Relaxed structures from a DFT study of these cases:
- an N dangling bond (backed by three Ga) with added F near the interface of SiO2 on the polar faces of GaN
- an N dangling bond (backed by three Ga) near the interface of SiO2 on the polar faces of GaN

They can include metastable forms and reference structures, such as a clean host or a free molecule. Learned potentials proposed many of the starting structures, and made any amorphous part.

A periodic cell (FGa79H5N75O73Si33, charge -2), relaxed in r2SCAN:
266
Lattice="11.4786 0 0 -0.4415 11.4701 0 0.483 -0.349 25.1699" pbc="T T T"
N 2.34 8.822 0.487
N 8.473 7.129 0.559
N 4.603 11.114 0.621
N 9.405 4.146 0.748
N 5.419 7.997 0.702
N 6.266 4.872 0.812
N 3.247 5.726 0.755
N 0.166 6.481 0.778
N 10.717 9.537 0.838
N 7.721 10.317 0.846
N 1.885 0.423 0.87
N 10.287 1.182 0.874
N 1.018 3.446 0.853
N 4.113 2.709 0.971
Ga 4.101 9.345 1.239
Ga 8.041 5.389 1.331
Ga 1.915 7.053 1.315
Ga 10.247 7.702 1.255
Ga 7.239 8.499 1.288
Ga 1.04 10.049 1.322
Ga 6.774 0.084 1.416
Ga 3.727 0.873 1.356
Ga 2.771 3.976 1.438
Ga 11.13 4.725 1.362
Ga 5.025 6.195 1.398
Ga 0.542 1.677 1.476
N 7.186 1.873 1.517
Ga 8.954 2.411 1.476
Ga 9.445 10.879 1.47
Ga 5.878 3.17 1.579
N 4.087 9.291 3.245
N 11.163 4.716 3.34
N 8.071 5.456 3.32
N 4.991 6.254 3.347
N 1.913 7.026 3.296
N 10.26 7.752 3.268
N 7.207 8.485 3.283
N 1.028 10.042 3.299
N 6.736 -0.021 3.427
N 3.686 0.87 3.352
N 0.598 1.65 3.414
N 2.755 3.962 3.382
N 9.427 10.822 3.417
N 9.053 2.434 3.475
N 5.805 3.231 3.527
Ga 7.197 1.863 3.754
Ga 0.13 6.504 3.909
Ga 8.515 7.229 3.945
Ga 5.429 8.042 3.925
Ga 2.356 8.795 3.944
Ga 10.744 9.518 3.94
Ga 1.92 0.355 3.954
Ga 10.313 1.137 4.043
Ga 4.068 2.665 4.025
Ga 0.995 3.45 3.991
Ga 9.403 4.219 3.999
Ga 6.313 4.99 4.016
Ga 3.229 5.745 3.959
Ga 7.652 10.255 3.983
Ga 4.539 11.044 3.987
N 1.895 0.358 5.928
N 7.177 1.89 5.88
N 0.999 3.438 5.94
N 3.235 5.739 5.918
N 0.134 6.499 5.901
N 8.513 7.255 5.926
N 5.431 8.032 5.918
N 2.357 8.806 5.918
N 10.755 9.531 5.912
N 10.302 1.127 6.003
N 4.063 2.668 5.988
N 9.382 4.233 5.96
N 6.311 4.994 5.973
N 7.655 10.287 5.956
N 4.535 11.065 5.963
Ga 6.769 0.127 6.517
Ga 8.92 2.418 6.491
Ga 5.879 3.174 6.507
Ga 11.155 4.708 6.54
Ga 1.912 7.015 6.507
Ga 10.276 7.767 6.537
Ga 3.649 0.869 6.562
Ga 0.599 1.649 6.567
Ga 2.751 3.972 6.562
Ga 8.061 5.49 6.604
Ga 4.988 6.253 6.581
Ga 7.195 8.523 6.579
Ga 4.119 9.289 6.583
Ga 1.019 10.059 6.569
Ga 9.424 10.79 6.552
N 1.933 7.024 8.446
N 6.77 0.117 8.516
N 3.642 0.879 8.525
N 0.611 1.649 8.538
N 8.922 2.431 8.455
N 5.848 3.205 8.494
N 2.719 3.994 8.513
N 11.149 4.695 8.496
N 10.266 7.776 8.506
N 9.44 10.787 8.515
N 8.037 5.49 8.581
N 4.989 6.253 8.557
N 7.201 8.533 8.557
N 4.131 9.29 8.571
N 1.019 10.07 8.563
Ga 10.266 1.157 9.003
Ga 4.059 2.71 9.049
Ga 0.164 6.501 9.001
Ga 7.167 1.927 9.108
Ga 9.374 4.192 9.118
Ga 2.337 8.774 9.141
Ga 4.557 11.114 9.109
Ga 1.908 0.376 9.222
Ga 0.982 3.439 9.187
Ga 6.266 4.957 9.227
Ga 3.216 5.753 9.184
Ga 8.515 7.264 9.204
Ga 5.466 8.004 9.212
Ga 10.749 9.523 9.204
Ga 7.672 10.324 9.158
N 10.232 1.172 10.893
N 3.987 2.746 10.943
N 0.228 6.509 10.873
N 7.126 1.942 11.073
N 9.357 4.191 11.071
N 3.226 5.752 11.115
N 2.373 8.783 11.098
N 7.739 10.353 11.12
N 4.537 11.137 11.11
N 0.903 3.417 11.223
N 8.511 7.257 11.193
N 5.487 8.036 11.243
N 1.925 0.393 11.289
N 6.213 4.942 11.261
N 10.79 9.474 11.255
Ga 4.129 9.327 11.469
Ga 11.104 4.829 11.598
Ga 6.799 0.148 11.688
Ga 3.744 1.031 11.717
Ga 0.433 1.564 11.695
Ga 8.919 2.401 11.658
Ga 5.721 3.105 11.713
Ga 10.352 7.586 11.665
Ga 9.536 10.896 11.671
Ga 2.722 3.982 11.794
Ga 8.016 5.432 11.762
Ga 1.894 6.986 11.791
Ga 7.272 8.607 11.89
Ga 1.093 10.022 11.903
Ga 4.914 6.256 11.961
O 10.635 6.033 13.058
O 10.952 0.319 13.196
O 4.881 2.058 13.209
H 2.737 3.924 13.321
H 1.681 6.931 13.301
O 6.654 -0.142 13.44
O 8.94 2 13.433
O 8.178 5.296 13.561
O 7.394 8.943 13.69
O 1.45 9.774 13.656
O 4.783 6.398 13.793
Si 9.599 5.586 14.235
Si 9.819 0.931 14.252
Si 7.067 10.367 14.4
Si 4.958 2.451 14.802
O 8.49 11.129 14.759
O 6.046 3.674 14.86
O 3.143 8.105 14.928
Si 2.378 9.531 14.929
O 3.549 10.673 14.913
O 10.141 4.267 14.971
Si 3.911 6.695 15.119
O 3.514 2.933 15.35
O 2.799 5.504 15.317
O 9.606 6.851 15.251
O 10.571 1.689 15.472
O 5.442 1.226 15.731
O 0.98 3.501 15.677
O 6.085 10.253 15.703
Si 10.889 3.215 15.933
Si 2.485 4.04 15.932
O 7.332 5.902 16.003
Si 4.727 11.108 15.951
Si 6.763 4.367 16.141
O 1.529 9.659 16.284
Si 8.498 6.989 16.408
O 4.756 6.81 16.539
O 8.174 8.569 16.624
O 7.91 3.368 16.673
O 10.479 9.922 16.802
O 5.614 4.473 17.287
O 4.187 10.841 17.449
O 10.349 3.378 17.469
O 2.602 4.145 17.517
Si 0.465 9.62 17.47
Si 9.003 9.708 17.45
O 8.082 11.028 17.63
O 9.092 6.508 17.831
Si 5.25 5.96 17.853
Si 8.81 3.257 18.028
O 0.493 8.156 18.18
O 0.861 10.781 18.54
O 6.583 6.467 18.667
O 8.538 1.87 18.783
Si 7.969 0.369 18.939
Si 2.717 4.898 18.926
O 4.046 5.836 18.918
Si 4.831 -0.121 18.978
Si 8.124 6.024 19.045
O 9.361 9.268 18.971
O 6.377 0.341 19.066
O 8.347 4.413 19.073
O 3.943 1.217 19.221
O 1.433 5.846 19.192
Si 0.958 7.363 19.526
O 2.865 3.688 19.963
O 3.998 10.113 19.963
Si 1.151 -0.12 20.062
O 2.236 8.144 20.117
O 1.576 1.433 20.199
Si 3.059 2.115 20.263
Si 9.377 10.161 20.339
O 8.096 11.137 20.283
O 8.587 6.689 20.42
O 10.651 11.139 20.483
O 11.194 7.278 20.562
Si 2.854 9.421 20.908
O 1.669 10.522 21.056
Si 9.75 7.444 21.282
O 9.375 9.017 21.451
O 3.837 2.128 21.659
O 5.328 0.028 22.326
O 3.27 8.889 22.371
Si 4.747 1.445 22.799
O 9.729 6.823 22.755
O 10.217 2.412 23.333
O 5.883 2.285 23.534
O 1.246 7.58 23.49
O 5.654 8.998 23.465
O 5.054 4.606 23.559
O 2.386 4.97 23.602
O 6.887 6.596 23.579
O 1.104 1.028 23.718
O 11.028 4.715 23.688
O 8.497 4.915 23.747
O 7.404 11.114 23.742
O 4.19 6.977 23.848
Si 2.434 8.604 23.775
O 9.917 10.598 23.833
Ga 5.634 10.756 23.8
Si 8.531 6.749 23.898
O 8.36 8.46 23.931
O 1.768 10.098 23.893
O 3.668 0.984 23.967
Ga 0.835 5.878 23.986
Ga 10.797 0.888 24.051
Si 9.755 3.779 24.084
Ga 6.697 3.953 24.057
Si 3.82 5.389 24.13
Si 5.716 7.58 24.099
Si 8.463 10.026 24.228
Si 2.31 0.184 24.277
F 8.165 2.752 24.371
H 1.503 3.057 24.998
H 11.147 9.304 24.989
H 4.718 2.382 25.126

A periodic cell (FGa79H5N75O73Si33), relaxed in r2SCAN:
266
Lattice="11.4786 0 0 -0.4415 11.4701 0 0.483 -0.349 25.1699" pbc="T T T"
N 2.319 8.859 0.444
N 8.473 7.189 0.514
N 4.608 11.127 0.585
N 9.403 4.165 0.69
N 6.267 4.87 0.746
N 3.241 5.747 0.735
N 0.142 6.497 0.733
N 5.426 8.019 0.686
N 1.026 3.475 0.849
N 10.718 9.571 0.829
N 7.732 10.367 0.832
N 1.9 0.461 0.859
N 10.318 1.206 0.898
N 4.133 2.731 0.957
N 7.232 1.965 1.096
Ga 4.088 9.359 1.213
Ga 3.733 0.891 1.342
Ga 8.034 5.42 1.264
Ga 1.902 7.077 1.282
Ga 10.264 7.741 1.257
Ga 7.217 8.55 1.314
Ga 1.04 10.091 1.323
Ga 6.761 0.091 1.371
Ga 2.777 4.004 1.435
Ga 11.141 4.752 1.356
Ga 5.023 6.21 1.369
Ga 0.579 1.708 1.496
Ga 9.063 2.465 1.537
Ga 9.464 10.902 1.486
Ga 5.851 3.243 1.605
N 10.263 7.783 3.248
N 4.106 9.333 3.219
N 6.767 0.14 3.338
N 3.692 0.903 3.33
N 11.16 4.733 3.321
N 8.075 5.498 3.263
N 5.004 6.266 3.316
N 1.915 7.057 3.262
N 7.204 8.548 3.274
N 1.033 10.076 3.286
N 0.596 1.685 3.42
N 2.779 3.984 3.37
N 9.431 10.858 3.415
N 8.986 2.452 3.46
N 5.869 3.21 3.498
Ga 0.135 6.533 3.907
Ga 8.518 7.27 3.937
Ga 5.427 8.063 3.921
Ga 2.364 8.827 3.936
Ga 10.753 9.548 3.949
Ga 1.926 0.383 3.965
Ga 7.205 1.912 4.035
Ga 4.08 2.685 4.027
Ga 1.01 3.483 4
Ga 9.397 4.266 3.996
Ga 6.333 5.021 4.007
Ga 3.233 5.779 3.951
Ga 7.65 10.326 3.97
Ga 4.557 11.093 3.961
Ga 10.317 1.167 4.055
N 1.907 0.385 5.922
N 1.008 3.466 5.933
N 9.385 4.256 5.939
N 6.318 5.013 5.948
N 3.241 5.767 5.899
N 0.139 6.526 5.881
N 8.515 7.282 5.903
N 5.437 8.057 5.896
N 2.363 8.835 5.898
N 10.758 9.561 5.904
N 7.647 10.329 5.927
N 4.559 11.097 5.926
N 10.303 1.163 5.994
N 7.186 1.919 5.965
N 4.083 2.697 5.971
Ga 11.164 4.738 6.545
Ga 1.918 7.044 6.508
Ga 10.281 7.794 6.54
Ga 6.767 0.13 6.579
Ga 3.662 0.893 6.566
Ga 0.612 1.676 6.58
Ga 8.954 2.457 6.551
Ga 5.867 3.223 6.567
Ga 2.758 4.001 6.567
Ga 8.066 5.52 6.61
Ga 4.993 6.281 6.581
Ga 7.198 8.552 6.573
Ga 4.125 9.317 6.576
Ga 1.026 10.085 6.579
Ga 9.425 10.818 6.558
N 1.938 7.046 8.436
N 6.774 0.136 8.535
N 3.652 0.899 8.516
N 0.619 1.668 8.535
N 8.932 2.453 8.478
N 5.854 3.228 8.512
N 2.727 4.012 8.506
N 11.153 4.715 8.487
N 4.997 6.274 8.543
N 10.272 7.797 8.494
N 7.207 8.557 8.54
N 4.137 9.315 8.55
N 9.443 10.809 8.506
N 8.043 5.51 8.571
N 1.025 10.092 8.558
Ga 10.279 1.172 9.026
Ga 0.17 6.522 9.009
Ga 7.173 1.947 9.141
Ga 4.058 2.727 9.07
Ga 9.383 4.22 9.141
Ga 2.346 8.795 9.147
Ga 4.554 11.13 9.135
Ga 1.918 0.395 9.239
Ga 0.987 3.46 9.199
Ga 6.271 4.985 9.246
Ga 3.223 5.774 9.185
Ga 8.522 7.286 9.207
Ga 5.469 8.028 9.213
Ga 10.756 9.541 9.214
Ga 7.683 10.339 9.178
N 10.24 1.183 10.904
N 0.232 6.522 10.873
N 3.992 2.757 10.952
N 7.13 1.955 11.089
N 9.364 4.203 11.079
N 3.232 5.765 11.107
N 2.382 8.797 11.097
N 7.747 10.365 11.126
N 4.541 11.15 11.116
N 0.908 3.43 11.222
N 8.517 7.269 11.183
N 5.492 8.05 11.233
N 1.935 0.405 11.295
N 6.22 4.954 11.257
N 10.796 9.485 11.251
Ga 4.136 9.34 11.493
Ga 11.113 4.843 11.614
Ga 6.806 0.158 11.708
Ga 0.44 1.572 11.714
Ga 8.927 2.414 11.677
Ga 5.724 3.118 11.73
Ga 10.356 7.594 11.679
Ga 9.544 10.905 11.689
Ga 3.755 1.047 11.752
Ga 2.728 3.999 11.8
Ga 8.022 5.448 11.77
Ga 1.901 6.998 11.794
Ga 7.277 8.615 11.894
Ga 1.099 10.031 11.918
Ga 4.92 6.266 11.963
O 10.632 6.044 13.062
O 10.958 0.317 13.198
O 4.874 2.032 13.208
H 2.749 3.938 13.323
H 1.684 6.927 13.301
O 6.643 -0.17 13.447
O 8.931 1.978 13.437
O 8.178 5.305 13.56
O 7.404 8.928 13.689
O 1.448 9.755 13.663
O 4.807 6.372 13.787
Si 9.6 5.576 14.244
Si 9.818 0.917 14.262
Si 7.068 10.348 14.408
Si 4.951 2.418 14.811
O 8.493 11.111 14.757
O 6.049 3.632 14.86
O 3.168 8.08 14.898
Si 2.378 9.491 14.937
O 3.534 10.646 14.939
O 10.129 4.24 14.955
Si 3.929 6.669 15.112
O 3.503 2.907 15.338
O 2.812 5.483 15.301
O 9.617 6.823 15.277
O 10.574 1.671 15.475
O 5.429 1.193 15.739
O 0.972 3.496 15.66
O 6.087 10.227 15.708
Si 10.885 3.201 15.93
Si 2.48 4.024 15.917
O 7.355 5.836 16.02
Si 4.725 11.073 15.963
Si 6.766 4.309 16.153
O 1.524 9.557 16.294
Si 8.503 6.938 16.431
O 4.774 6.779 16.53
O 8.16 8.513 16.644
O 7.896 3.291 16.688
O 10.475 9.852 16.83
O 5.607 4.433 17.288
O 10.343 3.354 17.466
O 2.592 4.127 17.502
Si 0.466 9.563 17.487
Si 8.997 9.642 17.471
O 4.204 10.793 17.466
O 8.086 10.967 17.659
Si 5.254 5.924 17.846
O 9.1 6.464 17.858
Si 8.809 3.198 18.035
O 0.491 8.129 18.261
O 0.874 10.749 18.526
O 6.585 6.421 18.675
O 8.562 1.811 18.805
Si 2.724 4.868 18.913
O 4.045 5.815 18.908
Si 4.846 -0.176 18.994
Si 7.981 0.314 18.967
O 9.35 9.187 18.994
O 6.388 0.289 19.109
O 8.338 4.353 19.079
Si 8.117 5.962 19.05
O 3.945 1.153 19.242
O 1.441 5.803 19.217
Si 0.961 7.304 19.579
O 2.88 3.649 19.939
Si 1.152 -0.152 20.041
O 4.007 10.048 19.976
O 1.559 1.406 20.186
Si 3.047 2.079 20.238
O 2.222 8.082 20.221
Si 9.388 10.092 20.347
O 8.109 11.072 20.314
O 8.574 6.611 20.446
O 10.663 11.071 20.486
O 11.2 7.157 20.631
Si 2.85 9.398 20.924
O 1.68 10.512 21.052
Si 9.738 7.362 21.285
O 9.416 8.943 21.468
O 3.799 2.11 21.657
O 5.296 0 22.287
O 3.247 8.936 22.439
Si 4.762 1.441 22.742
O 9.651 6.742 22.799
O 5.963 2.272 23.395
O 9.955 2.29 23.445
O 5.735 8.95 23.396
O 4.973 4.529 23.536
O 1.149 7.65 23.503
O 8.386 4.416 23.632
O 11.067 4.666 23.562
O 2.353 5.029 23.582
O 7.799 -0.311 23.726
O 1.141 1.176 23.746
O 6.977 6.558 23.654
Ga 5.608 10.701 23.725
O 4.258 6.938 23.818
Si 2.324 8.695 23.77
O 9.931 10.655 23.833
Ga 6.632 3.935 23.943
Ga 0.803 5.916 23.941
Si 8.537 7.018 23.936
O 8.353 8.608 23.857
O 1.658 10.184 23.881
O 3.718 1.003 23.97
Si 9.829 3.772 24.012
Ga 10.862 0.907 24.081
Si 3.798 5.395 24.107
Si 5.742 7.555 24.082
Si 8.463 10.152 24.223
Si 2.324 0.261 24.267
F 7.85 1.921 24.852
H 1.52 3.07 24.995
H 11.152 9.341 24.981
H 4.711 2.409 25.11

A periodic cell (FGa79H5N75O73Si33, charge +1, net moment 1 μB), relaxed in r2SCAN:
266
Lattice="11.4786 0 0 -0.4415 11.4701 0 0.483 -0.349 25.1699" pbc="T T T"
N 2.363 8.875 0.417
N 8.534 7.275 0.525
N 4.63 11.166 0.595
N 9.433 4.239 0.683
N 0.181 6.511 0.723
N 5.455 8.063 0.705
N 1.963 0.515 0.83
N 3.272 5.79 0.828
N 10.769 9.625 0.808
N 7.761 10.428 0.827
N 10.364 1.238 0.883
N 1.069 3.509 0.868
N 7.185 2.038 1
N 4.157 2.777 0.993
N 6.341 5.043 1.09
Ga 4.111 9.4 1.22
Ga 8.16 5.536 1.326
Ga 1.919 7.12 1.301
Ga 10.332 7.795 1.254
Ga 7.248 8.613 1.337
Ga 1.095 10.139 1.302
Ga 6.779 0.138 1.376
Ga 3.772 0.932 1.382
Ga 9.06 2.498 1.431
Ga 11.187 4.781 1.383
Ga 0.62 1.737 1.498
Ga 2.798 4.04 1.514
Ga 5 6.346 1.49
Ga 9.501 10.939 1.487
Ga 5.851 3.297 1.638
N 10.294 7.824 3.241
N 4.127 9.371 3.224
N 6.787 0.182 3.331
N 3.715 0.944 3.349
N 11.18 4.763 3.331
N 8.111 5.551 3.299
N 1.929 7.097 3.276
N 7.226 8.592 3.285
N 1.064 10.118 3.267
N 0.617 1.718 3.416
N 8.979 2.482 3.374
N 2.796 4.023 3.424
N 5.011 6.327 3.404
N 9.456 10.891 3.407
N 5.884 3.259 3.52
Ga 0.151 6.568 3.929
Ga 1.944 0.417 3.981
Ga 10.324 1.209 4.032
Ga 7.223 1.949 4.037
Ga 1.023 3.508 4.028
Ga 9.417 4.278 3.996
Ga 6.355 5.07 4.045
Ga 3.233 5.822 4.006
Ga 8.553 7.33 3.963
Ga 5.452 8.127 3.971
Ga 2.383 8.867 3.951
Ga 10.786 9.589 3.951
Ga 7.675 10.372 3.98
Ga 4.577 11.13 3.977
Ga 4.098 2.72 4.068
N 1.921 0.415 5.928
N 1.02 3.493 5.949
N 9.399 4.275 5.932
N 3.252 5.799 5.935
N 0.152 6.554 5.891
N 8.535 7.317 5.915
N 5.456 8.095 5.925
N 2.378 8.866 5.906
N 10.778 9.593 5.901
N 7.663 10.362 5.928
N 4.575 11.127 5.932
N 10.313 1.199 5.971
N 7.204 1.951 5.96
N 4.1 2.727 5.996
N 6.336 5.045 5.971
Ga 1.928 7.077 6.535
Ga 6.783 0.161 6.59
Ga 3.675 0.92 6.585
Ga 0.62 1.702 6.591
Ga 8.969 2.481 6.565
Ga 5.887 3.251 6.588
Ga 2.769 4.029 6.594
Ga 11.175 4.764 6.561
Ga 8.088 5.547 6.624
Ga 5.009 6.314 6.608
Ga 10.302 7.828 6.556
Ga 7.219 8.587 6.596
Ga 4.137 9.35 6.599
Ga 1.042 10.115 6.596
Ga 9.444 10.853 6.559
N 6.785 0.158 8.538
N 3.662 0.919 8.525
N 0.628 1.688 8.541
N 8.943 2.472 8.484
N 5.867 3.248 8.524
N 2.736 4.032 8.523
N 11.162 4.736 8.496
N 1.947 7.069 8.455
N 10.286 7.819 8.501
N 9.456 10.833 8.502
N 8.059 5.528 8.577
N 5.01 6.296 8.559
N 7.221 8.578 8.552
N 4.148 9.337 8.561
N 1.038 10.113 8.567
Ga 10.29 1.191 9.041
Ga 0.178 6.542 9.03
Ga 4.069 2.747 9.084
Ga 4.565 11.15 9.148
Ga 7.185 1.966 9.155
Ga 0.995 3.479 9.216
Ga 9.396 4.237 9.158
Ga 3.233 5.795 9.204
Ga 8.537 7.304 9.218
Ga 5.48 8.05 9.231
Ga 2.357 8.816 9.167
Ga 10.765 9.562 9.224
Ga 7.697 10.363 9.186
Ga 1.927 0.415 9.255
Ga 6.284 5.005 9.261
N 10.248 1.196 10.915
N 0.236 6.533 10.892
N 3.999 2.77 10.961
N 7.138 1.966 11.099
N 9.373 4.211 11.091
N 3.241 5.778 11.119
N 2.394 8.808 11.111
N 7.755 10.378 11.127
N 4.547 11.163 11.115
N 0.914 3.442 11.232
N 8.527 7.276 11.186
N 5.497 8.06 11.244
N 10.798 9.496 11.246
N 1.941 0.415 11.309
N 6.228 4.964 11.263
Ga 4.147 9.357 11.511
Ga 11.12 4.854 11.636
Ga 6.811 0.168 11.713
Ga 0.448 1.584 11.726
Ga 8.933 2.423 11.694
Ga 5.729 3.127 11.738
Ga 10.362 7.606 11.697
Ga 9.549 10.914 11.699
Ga 3.763 1.057 11.766
Ga 2.736 4.011 11.811
Ga 8.028 5.457 11.779
Ga 1.909 7.008 11.811
Ga 7.287 8.621 11.888
Ga 1.097 10.037 11.92
Ga 4.928 6.272 11.979
O 10.627 6.043 13.084
O 10.947 0.306 13.209
O 4.866 2.001 13.202
H 2.76 3.938 13.332
H 1.686 6.9 13.313
O 8.911 1.954 13.444
O 6.184 11.26 13.438
O 8.17 5.295 13.565
O 7.429 8.906 13.68
O 1.393 9.682 13.657
O 4.814 6.334 13.803
Si 9.8 0.896 14.271
Si 9.59 5.557 14.257
Si 7.062 10.315 14.398
Si 4.924 2.369 14.809
O 8.471 11.092 14.764
O 6.025 3.578 14.868
O 3.162 8.033 14.896
Si 2.343 9.427 14.917
O 3.493 10.592 14.89
O 10.108 4.209 14.957
Si 3.923 6.624 15.121
O 3.473 2.855 15.325
O 2.804 5.439 15.303
O 9.596 6.785 15.31
O 10.552 1.642 15.489
O 5.391 1.13 15.724
O 0.947 3.468 15.661
O 6.06 10.167 15.675
Si 10.862 3.173 15.937
Si 2.461 3.979 15.908
Si 4.692 11.005 15.912
O 7.33 5.768 16.034
Si 6.738 4.244 16.166
O 1.478 9.472 16.267
Si 8.464 6.876 16.448
O 4.751 6.726 16.553
O 7.866 3.223 16.698
O 8.075 8.439 16.653
O 10.403 9.74 16.779
O 5.58 4.371 17.302
Si 0.391 9.434 17.43
Si 8.932 9.572 17.448
O 4.169 10.689 17.407
O 10.315 3.32 17.474
O 2.581 4.069 17.495
O 8.036 10.907 17.64
Si 5.226 5.861 17.862
O 9.062 6.409 17.88
Si 8.785 3.135 18.039
O 0.416 7.989 18.186
O 0.782 10.594 18.496
O 6.552 6.349 18.708
O 8.54 1.743 18.806
Si 4.79 -0.228 18.911
Si 7.922 0.258 18.94
Si 2.695 4.802 18.907
O 4.019 5.743 18.93
O 9.297 9.123 18.971
O 6.324 0.262 19.061
O 3.866 1.102 19.09
O 8.306 4.282 19.095
Si 8.087 5.891 19.066
O 1.409 5.725 19.229
Si 0.913 7.233 19.532
O 2.836 3.566 19.927
O 3.947 10.032 19.935
Si 1.06 -0.249 19.974
O 1.423 1.326 19.979
Si 2.913 1.968 20.079
O 2.162 8.057 20.139
Si 9.311 10.026 20.321
O 8.023 10.994 20.291
O 8.55 6.51 20.481
O 10.583 11.004 20.471
O 11.171 7.113 20.616
Si 2.794 9.358 20.864
O 1.618 10.473 21.011
Si 9.714 7.309 21.275
O 9.35 8.88 21.447
O 3.526 1.796 21.55
O 5.221 -0.158 22.3
O 3.222 8.845 22.364
Si 4.695 1.331 22.512
O 5.981 2.31 22.512
O 9.666 6.741 22.823
Ga 6.718 3.671 23.369
O 5.692 8.917 23.433
O 11.103 4.655 23.534
O 1.184 7.63 23.529
O 9.902 2.26 23.579
O 8.355 4.332 23.643
O 7.778 -0.273 23.728
O 1.218 1.216 23.722
O 2.479 4.933 23.665
O 7.062 6.559 23.702
Si 2.343 8.712 23.733
O 4.418 6.75 23.759
O 8.348 8.675 23.847
O 1.793 10.248 23.841
Ga 5.6 10.668 23.755
O 9.943 10.691 23.799
O 3.829 1.129 23.942
Ga 0.902 5.867 23.942
Si 9.861 3.785 24.03
O 5.16 4.283 24.047
Si 8.589 7.105 23.959
Ga 10.952 0.91 24.075
Si 5.801 7.522 24.106
Si 2.433 0.333 24.239
Si 3.919 5.287 24.238
Si 8.475 10.217 24.217
F 7.32 1.964 24.746
H 1.593 3.121 25.015
H 11.185 9.386 24.961
H 4.659 2.49 25.148
